r²SCAN+rVV10 run on non-crystalline SiC hydrogenated to 42 at.% H (cell formula Si40C44H60), reaction Si-CH3 + HCl → Si-Cl + CH4 of one molecule with one Si-CH3 bond, at one 1.87 Å bond picked for a low transition state, with the attacked Si bonded to 1 H and 3 C, and the leaving C to 3 H and 1 Si at angles of 107°, 112° and 114° to the bond, with the molecule beside it, before it reacts (remark: the glass is a bond-switching model) finished: net atomic charge on the attacked Si (Bader) = 2.71 e, Bader charge of the leaving carbon = -0.71 e, q_Bader(Cl of the molecule) = -0.31 e, net atomic charge of the transferred H from Bader analysis = 0.31 e
transition-state theory on r²SCAN+rVV10 with PBEsol's prefactor run on one W adatom at the A step of Pt(111), the step with a square microfacet (remark: this method missed its lab check on barriers; the adatom is metastable, as it's lower once it enters or rearranges the surface; the slab's magnetism may be an artefact; the prefactor is assumed, and may be tenfold off; only a scale, as the barrier is under 3 kT) finished: exchange-mediated step-descent rate per path, 25 °C = 2.1e+12 s⁻¹, exchange-mediated step-descent rate per path, 100 °C = 2.4e+12 s⁻¹, exchange-mediated step-descent rate per path, 250 °C = 2.8e+12 s⁻¹, exchange-mediated step-descent rate per path, 400 °C = 3.1e+12 s⁻¹
DD-PBE0 on HSE06 geometries run on β-gallium sesquioxide, gallium–oxygen divacancy (Va(Ga)–Va(O)), charge 0, spin 1/2, on the Ga site with 4 O at a mean 1.84 Å and the O site with 3 Ga at a mean 1.91 Å, about Cs symmetry, nucleus: O with 4 Ga at 1.89 to 2.14 Å, 2.71 Å from the atom with the most spin, mean of 2 alike finished: isotropic hyperfine parameter a for ¹⁷O = -5.41 MHz, ¹⁷O dipolar hyperfine coupling T (A∥ = a_iso + 2T) = -4.10 MHz, CQ(¹⁷O) = -2.14 MHz, ∫(ρ↑ − ρ↓) dV over the atom's Voronoi cell = 0.021 electrons
DFT-LDA run on Lu-doped wurtzite GaN with Lu on 8.33% of cation sites, (0001) epitaxial film, +2% biaxial strain, alloy modeled by one Ga44Lu4N48 SQS (remark: not checked against measurements) finished: open-circuit LA velocity along c, vL^D = 7.06 km/s
a collision-limit estimate on CCSD(T)//PBE0-D3(BJ) run on gas-phase reaction BCl2(NiPr2) → BCl2 + NiPr2 (remark: not checked against measurements) finished: common logarithm of an upper bound on the high-pressure-limit rate constant in s⁻¹ at 200 °C = -35.6, common logarithm of an upper bound on the high-pressure-limit rate constant in s⁻¹ at 300 °C = -25.8, common logarithm of an upper bound on the high-pressure-limit rate constant in s⁻¹ at 400 °C = -18.9
rev-vdW-DF2 run on *CH3N(CH3)CH2CH2NCH3 → *CH3N(CH3)CH2CHNCH3 + *H on the Ni/Si-terminated NiSi(111) facet (remark: this method missed its lab check) finished: reaction barrier measured from the adsorbed reactant = 1.18 eV
PBEsol on HSE06 geometries run on Si2N2O [Cmc21], vacancy of O next to a vacancy of Si, charge -3, spin 1/2, about C1 symmetry, nucleus: O with 2 Si at 1.63 Å, 3.75 Å from the atom with the most spin finished: isotropic hyperfine parameter a for ¹⁷O = -5.77 MHz, ¹⁷O dipolar hyperfine coupling T (A∥ = a_iso + 2T) = -0.39 MHz, CQ(¹⁷O) = -5.18 MHz, ∫(ρ↑ − ρ↓) dV over the atom's Voronoi cell = 0.003 electrons
transition-state theory on RPBE//r²SCAN+rVV10 run on β-Si3N4(0001) with 6.0 × 10¹⁴ OH/cm² and 6.0 × 10¹⁴ NH/cm², etch step (*N)2(*NH)SiF + HF(g) + H2O(g) → (*N)2SiF2···*NH2 + H2O(g) (HF adding across the Si-N back bond (to *NH), with H2O as the proton's relay), lateral cell size: 1.50 nm² (remark: r2SCAN+rVV10 missed its lab check on barriers; a higher saddle may lie on the way; a lower path may exist; the surface is metastable, as it has a lower form) finished: log10 of the rate constant in s⁻¹ for reaction from the adsorbed state at 25 °C = -28.8, log10 of the rate constant in s⁻¹ for reaction from the adsorbed state at 250 °C = -11.9, log10 of the rate constant in s⁻¹ for reaction from the adsorbed state at 600 °C = -3.0